Simulation summary

At the r2SCAN+rVV10 level, HCl on the bare surface of amorphous Al2O3 (adsorbed without dissociation, 0.90/nm²) (remark: one small patch, and a learned potential made the glass; at best metastable, as a reacted form is lower in r2SCAN+rVV10) shows a min. d(Cl–Al), adsorbate Cl to surface Al of 2.76 Å, a shortest Cl-H···O hydrogen bond length, from adsorbate H to acceptor O of 2.12 Å and a largest Δd(Cl-H) on adsorption of 0.030 Å.